DFT results

With r²SCAN, we obtain for CaLu2Hf3N6 [C2/m] a ΔHf of -2.0 eV/atom.
With r²SCAN, we obtain for Ti2Ru3Sb2 [No. 160] an average volume per atom of 17 Å^3/atom.